First-principles data

Compound & Symmetry & System & Theory & Remark & Binding energy E$_{b}$ in the most energetically favorable arrangement identified (positive values indicate attraction) [eV] \\
\hline
Cu (copper) & Fm$\bar{3}$m & In-Pt complex formed by replacing two Cu atoms with one In and one Pt, supercell with 108 lattice sites & PBEsol on rescaled r²SCAN geometries & the same calculation in r2SCAN missed its lab check on indium's pairs in Cu and Ag & 0.029 \\